Computed values

[optB88-vdW] Ag-Cu-Zn compound Ag2Cu3Zn (space group P4/mmm, #123): density of states within about 0.2 eV of the Fermi energy = 0.299 states/eV per atom
[N12] Ta-Pd compound TaPd2 (space group I4/mmm, #139): density of states within about 0.2 eV of the Fermi energy = 0.564 states/eV per atom, Fermi velocity averaged over the Fermi surface = 3.732 10⁵ m/s
[rVV10] NbBSe (space group R-3m, #166), +0.75% uniaxial deformation along [1-100]: density of states within about 0.2 eV of the Fermi energy = 0.246 states/eV per atom, strain energy = 0.658 meV/atom, σ_uniaxial (tensile > 0) = 1.781 GPa
[HSEsol] Au2Ge2BiSb (space group Pm), +1% uniaxial strain along [001] (remark: doubtful: it relaxed to a cell whose proportions differ from the given one's by over 8%): density of states within about 0.2 eV of the Fermi energy = 0.382 states/eV per atom, strain energy = 0.404 meV/atom, σ_uniaxial (tensile > 0) = 0.609 GPa
[HSEsol+SOC] Cr3Si-type Ti3Pt, biaxially strained by +2% in the (111) plane, cell otherwise fixed: density of states within about 0.2 eV of the Fermi energy = 0.859 states/eV per atom, strain energy = 14.45 meV/atom, mean in-plane stress (negative in compression) = 7.151 GPa
[HSE06] Rh-Au-Zn compound RhAu2Zn3 (space group P4/mmm, #123), in the unit cell of RhNi2Zn3: density of states within about 0.2 eV of the Fermi energy = 0.220 states/eV per atom
[r2SCAN] Mo-Pt-Al compound Mo5PtAl2 (space group P-4m2, #115), in the unit cell of Mo5CuAl2: density of states within about 0.2 eV of the Fermi energy = 0.701 states/eV per atom
[HSE03+SOC] Nb (columbium): density of states within about 0.2 eV of the Fermi energy = 1.341 states/eV per atom, Fermi velocity averaged over the Fermi surface = 6.290 10⁵ m/s
[MN12-L] Cu (copper), +1% (110) biaxial strain: density of states within about 0.2 eV of the Fermi energy = 0.286 states/eV per atom, Fermi velocity averaged over the Fermi surface = 11.44 10⁵ m/s
[SCAN] W-Pd-Zn compound WPd6Zn (space group P4/mmm, #123): density of states within about 0.2 eV of the Fermi energy = 0.276 states/eV per atom
[HSE06] ordered Zr0.5Ti0.5C (space group P-3m1, #164), in the unit cell of ZrTiN2: density of states within about 0.2 eV of the Fermi energy = 0.120 states/eV per atom
[PBEsol] rutile tantalum(IV) oxide: density of states within about 0.2 eV of the Fermi energy = 0.394 states/eV per atom
[HSE06] Sr-Cu-Ag compound SrCu3Ag2 (space group P6/mmm, #191) (remark: doubtful): density of states within about 0.2 eV of the Fermi energy = 0.332 states/eV per atom
[PBEsol] Ta-Mo compound Ta4Mo3 (space group P6/mmm, #191), in the unit cell of Ta4Cr3: density of states within about 0.2 eV of the Fermi energy = 0.884 states/eV per atom
[LDA] Gd-Ir-Ga compound GdIr2Ga2 (space group I4/mmm, #139): density of states within about 0.2 eV of the Fermi energy = 0.553 states/eV per atom, spin polarization near EF = -15.42 %, largest atomic spin magnetic moment = 6.912 μB
[MN15-L] Pt3Se4Te2 (space group P3m1), at 1 GPa: density of states within about 0.2 eV of the Fermi energy = 0.294 states/eV per atom